Calculated properties

Ta$_{5}$W$_{3}$ (Cmmm, #65) by r²SCAN -> colour CIELAB (L*) 74, colour CIELAB (a*) 2, colour CIELAB (b*) -1, colour CIELAB (C*) 2
RhGa$_{2}$ (Pnma, #62) by r²SCAN -> colour CIELAB (L*) 75, colour CIELAB (a*) 1, colour CIELAB (b*) -2, colour CIELAB (C*) 2
Mg$_{2}$Pd$_{5}$ (C2/c, #15) by r²SCAN -> colour CIELAB (L*) 82, colour CIELAB (a*) 0.00, colour CIELAB (b*) 3, colour CIELAB (C*) 3
Y4Ag3Al (P4/mmm) by r²SCAN -> colour CIELAB (L*) 76, colour CIELAB (a*) 0.00, colour CIELAB (b*) 10, colour CIELAB (C*) 10
Sc$_{7}$Hf (Fm-3m, #225) by r²SCAN -> colour CIELAB (L*) 76, colour CIELAB (a*) 3, colour CIELAB (b*) 8, colour CIELAB (C*) 8
DyNiIn$_{2}$ (Cmcm, #63) by r²SCAN -> colour CIELAB (L*) 77, colour CIELAB (a*) 0.00, colour CIELAB (b*) 5, colour CIELAB (C*) 5
Cu$_{4}$Zn$_{3}$ (I4/mmm, #139) by r²SCAN -> colour CIELAB (L*) 90, colour CIELAB (a*) -2, colour CIELAB (b*) 32, colour CIELAB (C*) 32
HfMnPt$_{2}$ (P4/mmm, #123) by r²SCAN -> colour CIELAB (L*) 76, colour CIELAB (a*) -7, colour CIELAB (b*) 10, colour CIELAB (C*) 12
Sc$_{2}$Pt$_{2}$Ga (C2/c, #15) by r²SCAN -> colour CIELAB (L*) 75, colour CIELAB (a*) 4, colour CIELAB (b*) 6, colour CIELAB (C*) 7
Hf$_{5}$ZrN$_{6}$ (C2/m, #12) by r²SCAN -> colour CIELAB (L*) 97, colour CIELAB (a*) -1, colour CIELAB (b*) 6, colour CIELAB (C*) 6
Y$_{4}$ZnSe$_{2}$ (C2/m, #12) by r2SCAN+rVV10 -> colour CIELAB (L*) 71, colour CIELAB (a*) 1, colour CIELAB (b*) 8, colour CIELAB (C*) 9
PdCu$_{6}$Ga (P-6m2, #187) by r²SCAN -> colour CIELAB (L*) 87, colour CIELAB (a*) -1, colour CIELAB (b*) 7, colour CIELAB (C*) 7
Sr$_{2}$IrZn$_{3}$Ge$_{4}$ (P-4m2, #115) by r²SCAN -> colour CIELAB (L*) 74, colour CIELAB (a*) 6, colour CIELAB (b*) -6, colour CIELAB (C*) 9
WMnRhIr (Pmmm) by r²SCAN -> colour CIELAB (L*) 84, colour CIELAB (a*) -1, colour CIELAB (b*) 0.00, colour CIELAB (C*) 1
Pd$_{2}$PtAg$_{9}$ (P4/mmm, #123) by r²SCAN -> colour CIELAB (L*) 82, colour CIELAB (a*) 1, colour CIELAB (b*) 12, colour CIELAB (C*) 13
Yb2Pd6In13 (C2/m) by r²SCAN -> colour CIELAB (L*) 85, colour CIELAB (a*) 0.00, colour CIELAB (b*) 1, colour CIELAB (C*) 1
PtAu$_{6}$Zn (I4/mmm, #139) by r²SCAN -> colour CIELAB (L*) 80, colour CIELAB (a*) 0.00, colour CIELAB (b*) 5, colour CIELAB (C*) 5
BaMg2Al2 (I4/mmm) by r²SCAN -> colour CIELAB (L*) 78, colour CIELAB (a*) 5, colour CIELAB (b*) 4, colour CIELAB (C*) 6
Mg$_{2}$Pd$_{8}$As (Immm, #71) by r²SCAN -> colour CIELAB (L*) 81, colour CIELAB (a*) 0.00, colour CIELAB (b*) 5, colour CIELAB (C*) 5
MoCrSi$_{4}$ (C2/m, #12) by r²SCAN -> colour CIELAB (L*) 74, colour CIELAB (a*) 0.00, colour CIELAB (b*) -5, colour CIELAB (C*) 5
LaZn$_{3}$Si$_{2}$ (C2/m, #12) by r²SCAN -> colour CIELAB (L*) 79, colour CIELAB (a*) 2, colour CIELAB (b*) 1, colour CIELAB (C*) 2
CoNi$_{4}$Rh$_{4}$ (I4/mmm, #139) by r²SCAN -> colour CIELAB (L*) 88, colour CIELAB (a*) 0.00, colour CIELAB (b*) 2, colour CIELAB (C*) 2
SrFeAl$_{3}$ (Pm-3m, #221) by r²SCAN -> colour CIELAB (L*) 74, colour CIELAB (a*) -3, colour CIELAB (b*) 0.00, colour CIELAB (C*) 3
Ba$_{2}$PdAu$_{3}$Sn$_{4}$ (P-4m2, #115) by r²SCAN -> colour CIELAB (L*) 77, colour CIELAB (a*) 2, colour CIELAB (b*) 5, colour CIELAB (C*) 5